Computed values

We ran hybrid DFT (HSE06) on Cl2 P4 Se1 Si1 (P-1) and found that its theoretical energy band gap is 1.16 eV.
We ran r2SCANh on Ag7 Hg1 Nb7 O24 Zr1 (R3) and found that its formation energy is -2.12 eV per atom.
We ran r2SCAN's bands fitted to HSE06's (with spin-orbit coupling) on Ag3 Ge5 P6 (I-43m) (temperature: 900, bands: hse06, carriers: holes, doping: 19) and found that its input bandgap (HSE06+SOC) is 0.90 eV.
We ran r2SCAN+rVV10 on Be3 Pd1 Te4 (P42/mmc) and found that its formation energy is -0.39 eV per atom.
When NiPt3O4 (Fmmm) is calculated with r2SCAN+U, the formation energy is -0.66 eV per atom.
We ran r2SCAN+U on Pb2FeTaO6 (I4mm) and found that its mass per unit volume is 9.32 g/cc.
When F4 Mo1 Tl1 (P21/c) (temperature: 300) is calculated with Boltzmann equation in r2SCAN (remark: without scattering by spins), the average lattice thermal conductivity at room temperature from the Boltzmann transport equation with r2SCAN is 0.46 W/(m K), the lattice thermal conductivity along the least conductive direction at room temperature (BTE, r2SCAN) is 0.35 W/(m K) and the anisotropy factor κ_lat(max)/κ_lat(min) at room temperature from the BTE with the r2SCAN meta-GGA is 1.49.
We ran DFT (r2SCAN) on Ge1 Mg4 P4(221) surface (P-43m) and found that its surface energy σ is 0.39 J m-2.
We ran DFT (r2SCAN) on the (112) surface of Cu6Zn6Al (I4/mmm) and found that its surface energy σ is 1.36 J m-2.
We ran DFT (r2SCAN) on O1 S1 Si1 (I-43m) and found that its α_V/3 at room temperature (r2SCAN, full QHA) is 6.4 10⁻⁶/K and its proportion of the positive part of the thermal expansion coefficient α at room temperature cancelled by phonons with Grüneisen parameter γ < 0, from the r2SCAN functional is 16 %.
When MgSb2Te4 (R-3m) is calculated with hybrid DFT (HSE06), the theoretical energy band gap is 0.57 eV.
We ran DFT (r2SCAN) on Cd2 Ru1 Sb1(101) surface (P42/mnm) and found that its surface energy σ is 0.94 J m-2.
We ran DFT (r2SCAN) on Bi4 Ge1 O7 Te1(100) surface (Pmc21) and found that its surface energy σ is 0.42 J m-2.
We ran hybrid DFT (HSE06) on Gd2S3-type Y2O3 (Pnma) and found that its phonon thermal conductivity in the direction of highest conductivity at room temperature from HSE06 Boltzmann transport calculations is 4.28 W/(m K).
When the (201) surface of Sc7Ti4N12 (C2/m) is calculated with DFT (r2SCAN), the surface energy σ is 1.25 J m-2.
We ran DFT (r2SCAN) on Al4 C4 Hf1 (P63mc) and found that its theoretical energy band gap is 0.19 eV.